{"formula": "Ir3Ge", "sg": "I4/mcm", "xc": "DFT (PBEsol)", "average DOS within approximately ±0.2 eV of the Fermi level [states/eV per atom]": 0.568, "VRH shear modulus G [GPa]": 124.6, "VRH Young's modulus [GPa]": 329.8, "stiffness matrix element C11 [GPa]": 490.4, "stiffness matrix element C12 [GPa]": 210.3, "stiffness matrix element C13 [GPa]": 227.2}
{"formula": "Ni3Sn-type Ni3In(10-10) slab", "case": "d_slab = 13.7 Å", "xc": "r2SCAN meta-GGA", "average DOS within approximately ±0.2 eV of the Fermi level [states/eV per atom]": 0.859, "spin polarisation of the electronic states near the Fermi level [%]": -42.57, "largest local spin magnetic moment μ_spin [μB]": 0.611}
{"formula": "Ag2Te2Se(100) slab", "sg": "C2/m", "case": "d_slab = 13.8 Å", "xc": "r2SCAN meta-GGA", "average DOS within approximately ±0.2 eV of the Fermi level [states/eV per atom]": 0.412}
{"formula": "Ta2Mo3", "sg": "P4/mmm", "xc": "HSE12s", "average DOS within approximately ±0.2 eV of the Fermi level [states/eV per atom]": 0.493}
{"formula": "BaRuIrAs2", "sg": "I-4m2", "case": "(100) surface, 4.1 Å film", "xc": "DFT (PBEsol)", "average DOS within approximately ±0.2 eV of the Fermi level [states/eV per atom]": 0.575}
{"formula": "Zr2O", "case": "slab cut parallel to the (010) plane, approx. thickness 8 Å, Hf instead of the outermost Zr", "xc": "DFT (PBEsol)", "average DOS within approximately ±0.2 eV of the Fermi level [states/eV per atom]": 1.012}
{"formula": "Pd2AuCuSn4", "sg": "P-3m1", "case": "(10-10) surface, 10.7 Å film", "xc": "HSEsol", "average DOS within approximately ±0.2 eV of the Fermi level [states/eV per atom]": 0.414}
{"formula": "Ca2N2S(010) slab", "sg": "C2/c", "case": "d_slab = 7.7 Å", "xc": "TM", "average DOS within approximately ±0.2 eV of the Fermi level [states/eV per atom]": 0.492}
{"formula": "BaPdAs(11-20) slab", "sg": "P-6m2", "case": "d_slab = 4.3 Å", "xc": "r2SCAN+SOC", "remark": "doubtful", "average DOS within approximately ±0.2 eV of the Fermi level [states/eV per atom]": 1.018}
{"formula": "BaZn2Al5(100) slab", "sg": "Immm", "case": "d_slab = 4.2 Å", "xc": "DFT (PBEsol)", "remark": "doubtful", "average DOS within approximately ±0.2 eV of the Fermi level [states/eV per atom]": 0.572}
{"formula": "ordered Sb2Se0.5Te2.5(100) slab", "sg": "Imm2", "case": "d_slab = 4.3 Å", "xc": "r2SCAN+D4", "remark": "doubtful", "average DOS within approximately ±0.2 eV of the Fermi level [states/eV per atom]": 0.342}
{"formula": "Sc3CoZn2", "sg": "P4/mmm", "xc": "DFT (PBEsol)", "remark": "doubtful", "average DOS within approximately ±0.2 eV of the Fermi level [states/eV per atom]": 0.724}
{"formula": "TiNb3C2P2(11-20) slab", "sg": "P3m1", "case": "d_slab = 4.9 Å", "xc": "DFT (PBEsol)", "average DOS within approximately ±0.2 eV of the Fermi level [states/eV per atom]": 0.496}
{"formula": "PdAu4Ag3(100) slab", "sg": "I4/mmm", "case": "d_slab = 8.1 Å", "xc": "vdW-DF-cx", "average DOS within approximately ±0.2 eV of the Fermi level [states/eV per atom]": 0.284}
{"formula": "Ti3ZnAl", "sg": "Cmcm", "case": "(110) surface, 7.6 Å film", "xc": "DFT-LDA", "average DOS within approximately ±0.2 eV of the Fermi level [states/eV per atom]": 1.194}
{"formula": "NbAuAl", "sg": "I4mm", "xc": "r2SCAN meta-GGA", "average DOS within approximately ±0.2 eV of the Fermi level [states/eV per atom]": 0.549, "avg. Fermi velocity vF [10⁵ m/s]": 3.928}